## La2RhZn in P2/m
r2SCAN results
average La Bader charge: 1.22 e
average Rh Bader charge: -1.50 e
average Zn Bader charge: -0.95 e

## CaSc3Pd4 in R-3m
r2SCAN results
400–700 nm absorption cross section per volume of a sphere in water in the small-particle limit: 34 μm²/μm³
700–1350 nm absorption cross section per volume of a sphere in water in the small-particle limit: 5.5 μm²/μm³

## CoFePaO6 in P42nm
r2SCAN+U results
size of the spin moment per cobalt atom with spin-orbit interaction included: 1.36 Bohr magnetons
size of the spin moment per iron atom with spin-orbit interaction included: 3.94 Bohr magnetons
net μ_spin (SOC): 6.01 μB per formula unit

## HfGa in I4_1/amd
r2SCAN results
interband part of Im ε(ω) at a photon energy of 0.5 eV: 44
interband part of Im ε(ω) at a photon energy of 0.75 eV: 27
interband part of Im ε(ω) at a photon energy of 1 eV: 29
interband part of Im ε(ω) at a photon energy of 1.25 eV: 27
interband part of Im ε(ω) at a photon energy of 1.5 eV: 26
interband part of Im ε(ω) at a photon energy of 2 eV: 14

## Co7Pt6 in R-3m
r2SCAN results
saturation magnetisation μ_0M_s: 1.11 T
spin polarization at EF: -69 %

## SrZn2F6 in C2/m
r2SCAN results
elastic modulus c11: 89.2 GPa
elastic modulus c12: 43.6 GPa
elastic modulus c13: 53.9 GPa
elastic modulus c22: 116 GPa
elastic modulus c23: 37.5 GPa
elastic modulus c33: 97.5 GPa

## C13H13N5S in P-1
r2SCAN+rVV10 results
electron effective mass mn* (density of states): 12 m₀
CB effective density of states at 300 K: 1e+21 cm^-3
splitting between the lowest and second-lowest conduction bands: 0.06 eV
mh*: 14 m₀
valence band DOS mass: 11 m₀
effective DOS Nv (T = 300 K): 8.7e+20 cm^-3

## Ag2CdZn3Ga2S8 in P1
r2SCAN results
elastic modulus c24: 0.4 GPa
elastic modulus c25: -0.2 GPa
elastic modulus c26: 0.4 GPa
elastic modulus c34: -0.2 GPa
elastic modulus c35: -0.1 GPa
elastic modulus c36: 0.2 GPa

## YbCoB5O10 in P2_1/c
r2SCAN+U results
average Yb Bader charge: 2.26 e
average Co Bader charge: 1.46 e
average B Bader charge: 2.43 e
average O Bader charge: -1.59 e

## Ba6Ga5 in Immm
r2SCAN results
average Ba Bader charge: 1.07 e
average Ga Bader charge: -1.28 e

## SrNi4Ge2 in I4/mcm
r2SCAN results
interband part of Im ε(ω) at a photon energy of 0.5 eV: 57
interband part of Im ε(ω) at a photon energy of 0.75 eV: 43
interband part of Im ε(ω) at a photon energy of 1 eV: 27
interband part of Im ε(ω) at a photon energy of 1.25 eV: 22
interband part of Im ε(ω) at a photon energy of 1.5 eV: 19
interband part of Im ε(ω) at a photon energy of 2 eV: 8.6

## Ca3YSc3Te8 in R-3m
r2SCAN+rVV10 results
ε1 at 633 nm: 9.2
optical dielectric constant (imaginary part, 633 nm): 2.2

## SrRh2O6 in P-31m
r2SCAN results
average volume per atom: 14 Å^3/atom

## RaMgAs2 in Fmm2
r2SCAN+rVV10 results
As–As nearest-neighbor distance: 2.47 Å
Mg–As nearest-neighbor distance: 2.67 Å
Ra–As nearest-neighbor distance: 3.43 Å

## Ca2Au3Ga5 in Ibam
r2SCAN results
gold 5d occupation number per atom: 9.6
DOS-weighted average of E − EF over occupied Au 5d states: -5.25 eV
gallium 4s occupation number per atom: 1.3
DOS-weighted average of E − EF over occupied Ga 4s states: -6.50 eV
gallium 4p occupation number per atom: 2.5
DOS-weighted average of E − EF over occupied Ga 4p states: -3.32 eV

## Y2PtGa in P21/m
r2SCAN results
formation energy per atom: -1.0 eV/atom